Calculated properties

Within r²SCAN+rVV10, the reaction Ta-O-H* + Hf(NMe2)4 → Ta-O-Hf(NMe2)3* + HNMe2 (next cycle's ligand exchange; following O-H* + TaCl5 → O-TaCl4* + HCl and then O-TaCl4* + H2O → O-TaCl3(OH)* + HCl and then O-TaCl3(OH)* + H2O → O-TaCl2(OH)2* + HCl and then O-TaCl2(OH)2* + H2O → O-TaCl(OH)3* + HCl and then O-TaCl(OH)3* + H2O → O-Ta(OH)4* + HCl; the grafted Ta is bonded to one O and one OH of the surface) on OH-terminated α-cristobalite SiO2(101), 4.9 single SiOH/nm² (surface cell area 1.63 nm²) is found to have a Hf-O internuclear distance across the new bond in the optimized product structure of 2.02 angstrom.
Within r²SCAN+rVV10, the reaction O-H* + HfI4 → O-HfI3* + HI on amorphous Ta2O5 film surface with an areal OH density of 4.7/nm² (1.27 nm² surface unit cell) (remark: one patch of a glass that a learned potential made; the slab has a lower form) is found to have a length of the Hf-O bond created by the reaction, measured in the product of 1.96 angstrom.